DFT results

## BaSr2Ca15 in C2/m
DFT-r2SCAN results
average nearest-neighbor distance around Sr (CN = 12): 4.007 Å
average nearest-neighbor distance around Ba (CN = 12): 4.047 Å

## ordered Ba0.5Sr0.5Zr0.5Ti0.5O3 in Pmmm
DFT-PBEsol results
average nearest-neighbor distance around Sr (CN = 12): 2.849 Å

## ordered Sr3.5Ca0.5InBi in Fmm2
DFT-r2SCAN results
average nearest-neighbor distance around Sr (CN = 12): 3.925 Å

## ordered Rb0.5K0.5Ba0.5Sr2.5 in Amm2
DFT-r2SCAN results
average nearest-neighbor distance around Sr (CN = 12): 4.468 Å